{"compound": "Rh/Rh(111), single adatom at a B-type step with alternating Rh and Al edge atoms", "method": "PBEsol", "remark": "the same calculation in r2SCAN+rVV10 missed its lab check on barriers; the adatom is metastable, as it's lower once it enters or rearranges the surface; the added element's arrangement is assumed", "hopping barrier on the upper terrace [eV]": 0.188, "hopping barrier along the step's foot [eV]": 0.644, "barrier for descending the step by a hop, from its upper edge [eV]": 0.886, "Ehrlich-Schwoebel barrier by a hop (descent saddle less terrace saddle) [eV]": 0.366, "barrier for descending the step by exchange, from its upper edge [eV]": 0.133, "Ehrlich-Schwoebel barrier by exchange (descent saddle less terrace saddle) [eV]": -0.386}